[ωB97M-V//ωB97X-D3(BJ)] dissociative (e,2e) reaction of gas-phase CrS2 leading to neutral CrS and the S⁺ ion (remark: not checked against measurements; spin-contaminated): thermochemical threshold energy at 0 K = 13.44 eV
[r2SCAN] pyrite-type P2Si, cell and coordinates from the r²SCAN meta-GGA: mean Fermi velocity = 6.41 ×10⁵ m/s
[ωB97M-V//ωB97X-D3(BJ)] gas-phase reaction between SiH3CH3 and SiH2 yielding the insertion product CH3SiH2SiH3 (remark: this method missed its lab check on activation energies): activation enthalpy at 298 K (from separated reactants, singlet path) = -53.1 kJ/mol
[DD-PBE0 on HSE06 geometries] 4H-SiC (space group P63mc), P on C's site next to interstitial H, 4H polytype, charge +1, spin 1/2, on the hexagonal site of C, about Cs symmetry, nucleus: Si with 4 C at 1.87 to 1.89 Å, 4.08 Å from the atom with the most spin, mean of 2 alike (remark: this charge is never the stable one): net spin on the atom (in its Voronoi cell) = 0.009 electrons
[HSE06 + Boltzmann transport with a constant relaxation time] RhSi (space group #14), r2SCAN-optimized geometry with lattice parameters a < b < c (remark: the same calculation in r2SCAN missed its lab check on Hall coefficients for a constant mean free path; its Fermi surface is small, so slight doping could change this greatly): ordinary weak-field Hall coefficient at 295 K (negative if electron-like) (averaged over directions) = 50.3 ×10⁻¹⁰ m³/C
[r2SCAN] monoclinic HfO2, interstitial gold atom, net spin moment: 1 μB for charge 0, 0 μB for charge -1 (remark: one charge is never the lowest (negative U); such values missed their lab check): relaxation energy (charge 0, from the geometry of charge -1) = 1.50 eV, relaxation energy (charge -1, from the geometry of charge 0) = 1.14 eV
[PBEsol] Ru_2 cluster on α-cristobalite SiO2(101) with 4.9 Si-CH3 groups per nm², unreacted on the surface (remark: the same calculation in r2SCAN+rVV10 missed its lab check; may include a change of the surface itself; rests on an intact structure that is metastable against reacting with the surface; its magnetic state differs between methods; the flat form isn't level): energy of the heaped or upright form less the flat-lying form = 0.06 eV
[optB88-vdW//rev-vdW-DF2] adlayer of cod on Al-terminated θ-CuAl2(001), 1.46 nm² cell, cod: 1,5-cyclooctadiene (remark: not checked against measurements; the surface itself rearranges; a forced packing, past saturation): mean adsorption energy per adsorbate (negative if bound) (4.1 per nm²) = -0.57 eV, mean adsorption energy per adsorbate (negative if bound) (4.8 per nm²) = 0.63 eV
[optB88-vdW//PBE0-D3(BJ)] the gas-phase reaction Pt(CH3)3Cp → Pt(cyclo[CCHCHCHCH])(CH3)2 + CH4 (remark: not checked against measurements): reaction enthalpy at 298 K = 122.2 kJ/mol
[RPBE on rescaled PBEsol geometries] Mo (space group #229), silver impurity atom on the (110) facet, surface: vicinal (5 4 -1) (no reconstruction), step-edge direction: [1-11], terrace width: 11.5 Å, coverage: 1 Ag per 8.1 Å of step, reference: Ag substituted for top-layer Mo at mid-terrace (remark: not checked against measurements; a single point with large forces left, so relaxing it would change the energy): site energy (in place of a step-edge Mo atom) = -0.36 eV, site energy (in place of a top-layer Mo atom at the step's foot) = 0.87 eV, site energy (attached to the step as an adatom, with the extra Mo atom at the bulk's energy) = -0.60 eV, site energy (as an adatom on the terrace, with the extra Mo atom at the bulk's energy) = -0.30 eV
[ωB97M(2)//PBE0-D3(BJ)] gas-phase reaction WOCl4 + H2 → W(O)HCl3 + HCl (remark: not checked against measurements): activation enthalpy at 298 K (one step, from separated reactants) = 155.3 kJ/mol
[r2SCAN+rVV10] fluorinated rutile SnO2(110), with 4.7 terminal F and 4.7 bridging F per nm², etch step *SnF + HF(g) → *SnF-F + H (on 1 O) (HF splitting its H-F bond), in-plane cell area of 1.29 nm² (remark: not checked against measurements; sensitive to the slab's thickness): adsorption energy before reaction (negative if bound) = -0.49 eV, reaction energy (from the separated reactants to the product) = 0.99 eV
[optB88-vdW//rev-vdW-DF2] acetylacetonate release CuO(acac)* → CuO* + acac* on copper (111), acac: acetylacetonate (remark: this method puts whole depositions too far uphill): reaction energy (each species adsorbed separately) = 0.86 eV
[ωB97M-V/SMD//B3LYP-D4 with no outer waters] aqueous conversion of [Cu(CH5N)(H2O)3]⁺ (roughly seesaw, singlet, ligand bound by 1 amine N) to [Cu(CH5N)(H2O)]⁺ (linear, singlet, ligand bound by 1 amine N), balanced by liquid water; ligand, in any protonation state: methylamine (remark: not checked against measurements): standard Gibbs energy change at 25 °C = -12.6 kJ/mol
[r2SCAN+rVV10] fluorinated w-ZnO(10-10) (11.9 F/nm²), reaction ZnCl* + F* → Zn vacancy + ZnFCl(g) at a top Zn atom (originally bonded to 4 F and 1 O), cell area 1.34 nm² (remark: not checked against measurements; the surface is metastable, as it has a lower form): desorption energy of the etch product = 2.68 eV
[PBEsol on HSE06 geometries] diamond cubic Si (space group #227), antimony–carbon complex (Sb_Si–C_Si), charge 0, spin 1/2, about C3v symmetry, nucleus: Si with 4 Si at 2.36 Å, 8.08 Å from the atom with the most spin, mean of 3 alike (remark: the isotropic part lacks core polarization): isotropic ²⁹Si hyperfine coupling a = -21.1 MHz, axial ²⁹Si hyperfine coupling b (A∥ = a + 2b) = -1.00 MHz
[RPBE on r2SCAN geometries] substitutional platinum on an tungsten site in a-W2N, site average (remark: not checked against measurements; a learned potential made the glass; some hops end in hardly any well; sites were chosen for an easy hop of the host's atom): barrier to hop into a neighbouring W vacancy = 1.05 eV
[ωB97M-V//ωB97X-D3(BJ)] the gas-phase ion-pair formation e⁻ + MoCl3(NMe2) → MoCl3⁻ + NMe2⁺ + e⁻ (remark: not checked against measurements; a ground state's spin is unsure; the ion is taken intact, though it has a lower isomer): thermochemical threshold energy at 0 K = 9.07 eV
[transition-state theory on PBE0-D3(BJ)] gas-phase reaction Zr(OtBu)4 + H2S → Zr(OtBu)3(SH) + tBuOH (remark: not checked against measurements; the saddle lies below the separated products; the barrier from the reactants' complex may be much higher): log10 of the rate per molecule in s⁻¹ under 100 Pa of the co-reactant (200 °C) = 0.1, log10 of the rate per molecule in s⁻¹ under 100 Pa of the co-reactant (300 °C) = 0.1, log10 of the rate per molecule in s⁻¹ under 100 Pa of the co-reactant (400 °C) = 0.1
[DD-RSH-CAM] β-Si3N4 (space group P63/m), vanadium (V, which isn't a vacancy) on Si's site: distance from the V atom to its nearest neighbour, N (charge +1) = 1.77 Å, displacement of the V atom from the lattice site (charge +1) = 0.05 Å, distance from the V atom to its nearest neighbour, N (charge 0) = 1.83 Å, displacement of the V atom from the lattice site (charge 0) = 0.07 Å, distance from the V atom to its nearest neighbour, N (charge -1) = 1.89 Å, displacement of the V atom from the lattice site (charge -1) = 0.09 Å
[rev-vdW-DF2//r2SCAN+rVV10] Ru(0001) with a terrace O coverage of 4.0 nm⁻², etch step *RuO + *O → RuO2(g) (the Ru is an adatom, and takes O from the terrace), cell area 1.01 nm² (remark: not checked against measurements; a structure isn't fully relaxed): reaction energy (to the adsorbed product in its lowest form found) = -0.48 eV
[r2SCAN+rVV10] phosphosilicate glass (P/Si molar ratio 0.125, simulated as Si32P4O74), reaction Si-O + HCl → Si-Cl + H-O of one molecule with one Si-O bond, attack on the Si of an SiO4 unit at one 1.63 Å bond chosen for a low saddle point, leaving O shared by 2 Si with a bridging angle of 137° (remark: this method missed its lab check on reaction energies; the glass is a bond-switching model): reaction energy (from the free gas and the empty glass, negative if favourable) = 0.45 eV
[r2SCAN+rVV10] bare W(110) surface, reaction MoOF4 → MoF4* + O* at a full inhibitor layer of butanethiol (bound by BuSH → C4H9* + S* + ½ H2; 2.7 per nm²), less one molecule per cell,, supercell area of 1.48 nm²: Bader charge of the reacting W atom at the transition state = 0.50 e, Bader charge of the reacting Mo atom at the transition state = 1.62 e, Bader charge of the reacting O atom at the transition state = -1.16 e
[harmonic transition-state theory on optB88-vdW//rev-vdW-DF2] N2H4* + I* → NH2NH* + HI* step on the (100) surface of TiN with mixed N/Ti termination (remark: the same calculation in rev-vdW-DF2 missed its lab check on barriers): log10 of the backward rate constant in s⁻¹ (300 °C, per site at unit coverages) = 13.0
[r2SCAN] a-InGaZnO4 (cooling rate 270 K/ps), O atom (bonded to 2 In and 2 Zn; 3.55 Å from the defect) at interstitial H (charge -1; as a hydroxyl; nearest metals Zn at 2.6 Å, In at 2.6 Å, In at 2.7 Å, Ga at 3.0 Å and In at 3.4 Å) (remark: such values missed their lab check; a learned potential made the glass; metals trap two of the electrons, and in HSE06 such forms are almost never as stable as charge +1): quadrupole coupling C_Q of ¹⁷O = 2.98 MHz, field-gradient asymmetry η = 0.74
[r2SCAN+rVV10] a 2-atom Ru cluster on monolayer WS2, lowest form found, unreacted with the surface (remark: this method missed its lab check; rests on an intact structure that is metastable against reacting with the surface): binding energy per atom against isolated adatoms (positive if bound) = 0.37 eV, energy to detach one atom as an isolated adatom = 0.73 eV, energy per atom relative to the bulk metal = 3.78 eV, binding energy per atom against free atoms (positive if bound) = 2.89 eV
[HSE06 on r2SCAN+rVV10 geometries] P21/c Hf0.5Zr0.5O2 co-doped with 12.5% La and 6.25% Ge on the cation sublattice, charge-compensated by vacancies on 3.12% of O sites, zero stress, one Hf13Zr13La4Ge2O62 special quasirandom structure (SQS) (remark: not checked against measurements): theoretical band gap (counting any defect levels) = 4.97 eV
[optB88-vdW//PBE0-D3(BJ)] gas-phase reaction Al(CH3CH(CH2)CH3)Cl2 → AlCl2 + CH3CH(CH2)CH3 (remark: not checked against measurements): reaction enthalpy at 298 K = 309.5 kJ/mol
[ωB97X-D3(BJ)] gaseous MgClBr, name: bromochloromagnesium: Mg-Cl distance = 2.168 Å, Mg-Br distance = 2.311 Å, Br-Mg-Cl angle = 180 degrees
[PBEsol] Al3Sc, B step (close-packed, with a triangular microfacet) on the (111) surface, L12 structure, unreconstructed, one layer high, from the vicinal (221) surface with terraces 8.3 Å wide, second lowest-energy edge termination in PBEsol at midway chemical potentials, whose least coordinated atom is Al with 7 neighbours, with 0.33 fewer Sc atoms per period than the crystal and its terraces would have, mean over the Al atoms with 9 neighbours within 3.46 Å: outward displacement from the bulk site (normal to the vicinal surface) = 0.18 Å, mean change in its bond lengths from the bulk = 1.0 %
[harmonic transition-state theory on optB88-vdW//rev-vdW-DF2] CNH2* dissociation into NH2* and C* on Rh(111) (remark: the same calculation in rev-vdW-DF2 missed its lab check on barriers): log10 of the forward rate constant in s⁻¹ (200 °C) = -6.4, log10 of the forward rate constant in s⁻¹ (300 °C) = -3.2, log10 of the forward rate constant in s⁻¹ (400 °C) = -0.9, log10 of the backward rate constant in s⁻¹ (300 °C, per site at unit coverages) = 1.1
[HSE06 on r2SCAN geometries] amorphous gallium zinc oxide with an atomic Ga:Zn ratio of 1:5, O atom (bonded to 1 Ga and 2 Zn; 2.72 Å from the defect) at an O vacancy holding one H (charge -1; as H on metal; the missing O was bonded to 4 Zn; nearest metals Zn at 1.7 Å, Zn at 2.1 Å, Zn at 2.2 Å, Zn at 2.7 Å and Ga at 3.1 Å) (remark: such values missed their lab check; a learned potential made the glass; it may ionize in a larger cell; metals trap two of the electrons, and in HSE06 such forms are almost never as stable as charge +1): quadrupole coupling C_Q of ¹⁷O = 4.68 MHz